DFT results

rutile ruthenium(IV) oxide, neutral O vacancy, supercell of 24 atoms by r²SCAN => average outward relaxation of the first-neighbor shell around the defect 0.028 angstrom, maximum host-atom displacement Δr<sub>max</sub> 0.076 angstrom
Al<sub>3</sub>Ga<sub>2</sub>AsSb<sub>4</sub> [R3m, #160], (11-20) face, 4.3 Å thin film by PBEsol+D3 => electron affinity (EA) 3.60 eV
TiVGeSi3 [C2], (100) surface, 6.3 Å film by WC (remark: doubtful: it includes the strain energy of another functional's geometry) => surface formation energy 2.06 J/m2
ZnTe (zinc telluride) [P6<sub>2</sub>22, #180] by GGA-PBEsol => cell length a 4.255 angstrom, lattice constant c 9.549 angstrom
CdI2-type tin diselenide, two-dimensional (2D) nanosheet, 1 ML by HSE06@PBE => calculated minimum direct energy gap 1.766 eV; vs measured: bulk SnSe2 (CdI2 type, P-3m1): smallest direct gap = 1.97 eV (single crystal, 77 K, allowed direct transitions, optical absorption edge)
SnGeO4 [I-4m2], In substituting for Sn, 1 in 5 by HSE => calculated max. energy gap near E<sub>F</sub> 2.381 eV, calculated energy gap between occupied and unoccupied states 0.000 eV, cell spin magnetic moment 1 Bohr magnetons, maximum atom-resolved spin moment 0.181 Bohr magnetons
Mg<sub>2</sub>GeSiO<sub>6</sub> [R3, #146], neutral Mg vacancy (site 1 of 2), pure-element reservoirs, 40-atom supercell by GGA-PBEsol => defect formation energy 8.68 eV
ScSi<sub>2</sub>TaO<sub>8</sub> [I-4m2, #119], neutral Ta vacancy, supercell of 48 atoms by GGA-PBE => maximum atom-resolved spin moment 0.348 Bohr magnetons
WC [P63/mmc], (10-10) surface, 10.1 Å film by GGA-PBEsol => density of electronic states g(E) within roughly 0.2 eV on either side of the Fermi level 0.350 states/eV per atom
rocksalt zirconium nitride [Fm-3m, #225], C at the N position, 1 of 16 replaced by r²SCAN+rVV10 (remark: doubtful) => substitution energy E<sub>sub</sub> 1.51 eV
Zn2BiNbN4 [Pm], Pb substituting for Bi, under -0.75% of biaxial strain in the (010) plane (on the ordered crystal's own axes), 1 in 4 by GGA-PBEsol => cell length a 5.290 angstrom, unit cell dimension b 3.187 angstrom, lattice constant c 6.142 angstrom, average of the 5 shortest interatomic distances from the doping site 2.415 angstrom, ΔV<sub>atom</sub>/V<sub>atom</sub> -0.295 %
2-manganese tetraphosphide, (010) face, 21.4 Å thin film by GGA-PBE (remark: doubtful) => WF 5.01 eV